We ran PET-OMat-S (machine-learned potential) on GaPd in Pm-3m and found that its G<sub>VRH</sub> is 27.62 GPa, its E<sub>VRH</sub> is 77.33 GPa, its C11 is 148.5 GPa, its C12 is 119.1 GPa, its C44 is 42.03 GPa and its VRH Poisson's ratio is 0.400.